Calculated properties

ordered Ni₂Ge₀.₅Si₀.₅ in Pmn2₁, no. 31, (1 0 0)-oriented surface, 5.6 Å thick layer
functional: PBEsol
average nearest-neighbour interatomic distance: 2.314 Å
separation of the film's two opposite outermost atomic planes: 4.128 Å
separation of the closest pair of atoms: 2.244 Å